First-principles data

compound	space group	case	functional	remark	result
Ag	Fm-3m, cubic	freestanding 1.19-nm-thick (111)-oriented thin film, 5 atomic layers thick, top surface covered by an ordered fluorine overlayer at 6.9 atoms nm⁻²	r²SCAN	-	height of F above the film's highest atom 1.43 Å; shortest distance from adsorbed F to Ag 2.19 Å
monoclinic HfO2	P21/c, monoclinic	(W_Hf + Si_Hf) complex, charge 0, C1 symmetry, local vibrational mode: the highest of 2, mainly a stretch of O-Si	PBEsol at r2SCAN's lattice	its lab check passed, but had no case like this	harmonic wavenumber 897 cm-1
splitting of surface-bound Ti(CH3CH(CH3)OH)(NH2) into Ti(NH2) and CH3CH(CH3)OH adsorbates on the nitrogen/titanium-terminated (100) face of TiN	-	-	optB88-vdW//rev-vdW-DF2	this method puts whole depositions too far uphill	reaction energy (each species adsorbed separately) 0.29 eV
corundum (Al2O3)	-	Ir_Al, charge +1, spin 1/2, about C3 symmetry, nucleus: Al with 6 O at 1.81 to 2.07 Å, 2.72 Å from the atom with the most spin	r2SCAN on HSE06 geometries	-	quadrupole coupling eQVzz/h of ²⁷Al 7.14 MHz; net spin on the atom (in its Voronoi cell) 0.002 electrons